First-principles data

Calculations on LaPt3Al2 [No. 191] (+6.75% shear strain between [0001] and [11-20]) with vdW-DF-C09 yield an electronic density of states near the Fermi level (within about 0.2 eV) of 0.338 states/eV per atom, an energy difference ΔE with respect to the unstrained lattice of 17.91 meV atom⁻¹ and a τ_shear of 4.690 GPa.
Calculations on BaSr2SiO5 [Fmmm] with r²SCAN+D3(BJ) yield an enthalpy of formation of -3.21 eV atom⁻¹.
Calculations on ZrTaTiSi6 [No. 3] with DFT (PBEsol) yield an electronic density of states near the Fermi level (within about 0.2 eV) of 0.297 states/eV per atom, an arithmetic mean of the Voigt and Reuss shear moduli of 129.8 GPa, a polycrystalline Young's modulus (Hill) of 307.8 GPa, a Poisson's ratio (Hill) of 0.186, an aggregate compressional wave velocity VP of 7.423 km s⁻¹ and a vt (polycrystal) of 4.612 km s⁻¹.
Calculations on LuCuO2 [No. 194] (-1.5% biaxial strain in the (10-10) plane) with HSE06 hybrid DFT yield a calculated min. direct gap of 4.069 eV.
With DFT (PBEsol), we obtain for Ba2BeN2 [No. 139] (-0.75% uniaxial strain along [100]) a softest optical mode frequency at q = 0 (negative if unstable) of 65.55 cm^-1.
Calculations on SrCO3 [Ama2] with HSE06 hybrid DFT yield an enthalpy of formation of -2.33 eV atom⁻¹. In the lab, SrCO3 (Pnma) shows a formation enthalpy of -290.9 kcal/mol (298 K).
Calculations on tetragonal SrHfO3 (+1% biaxial strain in the (001) plane) with DFT (PBEsol) yield an energy difference ΔE with respect to the unstrained lattice of 2.561 meV atom⁻¹ and a mean in-plane stress (negative in compression) of 3.002 GPa.
With evGW0@r²SCAN, we obtain for Zr2TiGeO8 [No. 21] a calculated min. direct gap of 5.369 eV.
Calculations on MgSiO3 [No. 155] (at 8 GPa) with DD-RSH-CAM yield a calculated min. direct gap of 9.886 eV. In the lab, MgSiO3 (enstatite, Pbca) at ambient pressure shows a band gap of 8.8 eV (300 K, normal-incidence specular reflectance).
With DFT (PBEsol), we obtain for Ca2Cu3 [No. 71] (remark: without LO-TO splitting) a highest optical phonon frequency at Γ of 217 cm^-1.
With r2SCAN meta-GGA, we obtain for InPbO3 [No. 162] an enthalpy of formation of -1.27 eV atom⁻¹.
Calculations on LaAgOSe [No. 129] (+1% uniaxial strain along [001]) with r2SCAN meta-GGA yield a softest optical mode frequency at q = 0 (negative if unstable) of 39.25 cm^-1, an ε∞ (isotropic average) of 6.701 and a directionally averaged long-wavelength refractive index of 2.589.
Calculations on MoPt3 [No. 194] with DFT (PBEsol) (remark: without LO-TO splitting) yield a highest optical phonon frequency at Γ of 211 cm^-1.
Calculations on Sr3Fe2O5 [No. 71] (at 2 GPa) with vdW-DF-C09 yield a net magnetic moment μ of 0.59 μB per atom.
Calculations on MgCdTe2 [No. 115] with r2SCAN meta-GGA yield a volume of 34.5 Å3/atom.
Calculations on TaCoSn [F-43m] (on the lattice of VCoSn) with DD-RSH-CAM yield a net magnetic moment μ of 0.00 μB per atom.
With r2SCAN meta-GGA, we obtain for CsRb2NbSe3Te [No. 8] an average nearest-neighbor distance around Rb (CN = 13) of 4.091 Å and an average nearest-neighbor distance around Cs (CN = 13) of 4.105 Å.
Calculations on MgAg2Al2 [No. 12] (+1.2% biaxial strain in the (001) plane) with DFT (PBEsol) yield a softest optical mode frequency at q = 0 (negative if unstable) of 68.30 cm^-1.
Calculations on ZrVGe [No. 139] with HSE06 hybrid DFT yield a volume of 16.7 Å3/atom.
With PET-OMat-S (machine-learned potential), we obtain for Rh2CuAl3 [No. 164] an enthalpy of formation of -0.76 eV atom⁻¹.
Calculations on Cd3HgZn3S7 [R3m] with HSE06 hybrid DFT yield a calculated bandgap energy of 1.67 eV.
Calculations on Nb7Au [P4/mmm] (at 4 GPa) with r²SCAN+SOC yield a volume of 17.5 Å3/atom.
Calculations on Mo2Ru4AgAl [R-3m] (-3.6% uniaxial strain along [0001], other dimensions held) with LAK yield an electronic density of states near the Fermi level (within about 0.2 eV) of 0.263 states/eV per atom.
With r2SCAN meta-GGA, we obtain for Ba3SiO [No. 74] (at 6 GPa) a cell length a of 7.271 Å, a cell length b of 10.30 Å, a c lattice constant of 7.346 Å, a crystal density of 5.504 g/cm3, an average nearest-neighbor distance of 2.729 Å and a shortest bond length from O to its first coordination sphere of 2.617 Å.